First-principles data

| Crystal | Symmetry | Case | Functional | Remark | Result |
|---|---|---|---|---|---|
| cassiterite (SnO2) | - | ε_[100] = +1%, uniaxial | rigid-ion Morse (force field) | - | energy relative to the unstrained cell 0.667 meV/atom; uniaxial stress, positive in tension 1.798 GPa |
| AlFe2BiO6 | R3 | - | revTPSS | - | mean electron effective mass 1.61 electron masses |
| Sn2CSi | P-4m2 | - | PW91 | doubtful | density of states within about 0.2 eV of the Fermi level 0.105 states/eV per atom |
| VInBa2O6 | P4/mmm | - | DFT-r2SCAN | - | density of states within about 0.2 eV of the Fermi level 0.079 states/eV per atom |
| siderite (FeCO3) | - | nonmagnetic calculation | LDA+U | - | theoretical band gap 2.34 eV |
| Rh3Co2Al5 | C2/m | - | DFT-PBE | - | volume 12.8 Å³ per atom |
| hcp Li | P63/mmc | (11-20) in-plane biaxial strain of +3.6%, no out-of-plane cell relaxation | SevenNet-l3i5 (machine-learned potential) | - | lowest optical phonon at the zone centre (negative if imaginary) 63.55 cm⁻¹ |
| ordered Sn0.5Si0.5O2 | Imm2 | - | rigid-ion Morse (force field) | - | bulk modulus 84 GPa |
| ordered RbCl0.5Br0.5 | P4/mmm | (001) plane strained biaxially by +1.5% | DFT-PBE | - | lattice constant a 4.160 Å; lattice constant c 8.175 Å; density 3.361 g/cm³; mean distance to the nearest neighbour 3.563 Å; shortest distance from Cl to its first shell of neighbours 3.544 Å; longest distance from Cl to its first shell of neighbours 3.544 Å |
| Au2Pb | Fd-3m | +1.2% biaxial strain in the (110) plane | EAM (force field) | without LO-TO splitting | highest zone-center phonon frequency 125 cm⁻¹ |
| LaBa3As2 | Immm | - | DFT-r2SCAN | - | formation energy -1.04 eV per atom |
| CuAu-ordered In0.5Ga0.5Sb | - | - | rSCAN | doubtful: it includes the strain energy of another functional's geometry | formation energy -0.23 eV per atom |
| FeCuPCl | Pmm2 | - | DFT (LDA) | doubtful: it includes the strain energy of another functional's geometry | formation energy -0.06 eV per atom |
| rock-salt ScS | Fm-3m | - | PET-OMAD-S (machine-learned potential) | - | shear modulus (Hill average) 58.24 GPa; Young's modulus (Hill average) 147.4 GPa; elastic constant C11 267.4 GPa; elastic constant C12 23.61 GPa; elastic constant C44 33.74 GPa; Poisson's ratio (Hill average) 0.266 |
| Al2ScYN4 | P2/m | - | SevenNet-0 (machine-learned potential) | - | formation energy -1.38 eV per atom |
| CuHfTiAs3 | Pmm2 | - | DFT (LDA) | - | formation energy -0.65 eV per atom |
| BiF3 | Pnma | +2% biaxial strain in the (001) plane, other dimensions held | PW91 | - | theoretical band gap 5.05 eV |
| antiperovskite Ca3SbN | - | under uniaxial strain of +2% in the [110] direction, other dimensions fixed | GW (G0W0 from PBE) | - | theoretical smallest direct gap 0.817 eV |
| simple cubic Bi | Pm-3m | - | r2SCAN+rVV10 | - | density of states within about 0.2 eV of the Fermi level 0.541 states/eV per atom |
| ordered Ge0.375Si0.625 | Cmm2 | under 4 GPa pressure | GFN1-xTB (tight binding) | - | volume 21.8 Å³ per atom |
| ordered Zr0.75Ti0.25N | Pmmm | (010) plane strained biaxially by +0.8% | DFT-PBE | - | lattice constant a 3.223 Å; lattice constant b 4.512 Å; lattice constant c 6.445 Å; density 6.689 g/cm³; mean distance to the nearest neighbour 2.248 Å; shortest distance from Zr to its first shell of neighbours 2.253 Å |
| HfTaSi2 | Pmmm | - | MACE-MPA-0 (machine-learned potential) | - | bulk modulus 144 GPa |
| ordered Mn2In0.5Al0.5B2 | Cmmm | ferromagnetic | WC | - | density of states within about 0.4 eV of the Fermi level 0.682 states/eV per atom; spin polarisation near the Fermi level 5.53 %; largest spin moment on one atom 0.211 μB |
| WSTe | - | 2D sheet | DFT-PBEsol | - | theoretical band gap 1.30 eV |